First-principles data

Compound & Functional & Result \\
\hline
CF4 adsorbate on Ru(0001) & rev-vdW-DF2 & zero-point energy change on adsorption 0.02 eV; net Bader charge on the adsorbate -0.05 e; work function change on adsorption (one adsorbate per 1.02 nm²) -0.09 eV; highest harmonic wavenumber of the adsorbate 1189 cm-1 \\
CH3 adsorbed on W(110) & rev-vdW-DF2 & zero-point energy change on adsorption 0.09 eV; net Bader charge on the adsorbate -0.52 e; work function change on adsorption (one adsorbate per 1.14 nm²) -0.32 eV; highest harmonic wavenumber of the adsorbate 2771 cm-1 \\
SiI3N(CH3)2 adsorbed on Mo/Si-terminated tetragonal MoSi2(110) & rev-vdW-DF2 & zero-point energy change on adsorption 0 eV; net Bader charge on the adsorbate -0.58 e; work function change on adsorption (one adsorbate per 1.25 nm²) -0.25 eV; highest harmonic wavenumber of the adsorbate 3041 cm-1 \\